According to r²SCAN-D4/SMD//B3LYP-D4 with no outer waters, the aqueous conversion of [In(C4H5O6)(H2O)5]²⁺ (octahedral, singlet, ligand bound by 1 carboxyl O, protonated at alcohol O ×2 and carboxyl O) to [In(C4H5O6)(H2O)6]²⁺ (capped trigonal prismatic, singlet, ligand bound by 1 carboxyl O, protonated at alcohol O ×2 and carboxyl O) (balanced by liquid water; ligand, in any protonation state: L-tartrate) (remark: not checked against measurements) has a standard Gibbs free energy change at 25 °C of 7.2 kJ/mol.
At the PBE0-D3(BJ)/SMD//B3LYP-D4 with no outer waters level, the aqueous conversion of [Ge(HPO4)(OH)3]⁻ (tetrahedral, singlet, ligand bound by 1 phosphoryl O, protonated at phosphoryl O) to [Ge(H2PO4)(OH)4(H2O)]⁻ (octahedral, singlet, ligand bound by 1 phosphoryl O, protonated at phosphoryl O ×2) (balanced by liquid water; ligand, in any protonation state: phosphate) (remark: not checked against measurements) shows a standard Gibbs free energy change at 25 °C of 36.0 kJ/mol.
According to PBE0-D3(BJ)/SMD//B3LYP-D4 with no outer waters, the aqueous conversion of [Co(OH)4(H2O)2]⁻ (octahedral, singlet) to [Co(OH)4]⁻ (tetrahedral, quintet) (balanced by liquid water) (remark: not checked against measurements) has a standard Gibbs free energy change at 25 °C of -90.4 kJ/mol.
At the ωB97M-V/SMD//B3LYP-D4 with no outer waters level, the aqueous conversion of [Zn(C6H4O2)(OH)(H2O)]⁻ (distorted tetrahedral, singlet, ligand bound by 2 phenolic O) to [Zn(C6H4O2)(OH)]⁻ (trigonal planar, singlet, ligand bound by 2 phenolic O) (balanced by liquid water; ligand, in any protonation state: catecholate) (remark: not checked against measurements) shows a standard Gibbs free energy change at 25 °C of 12.4 kJ/mol.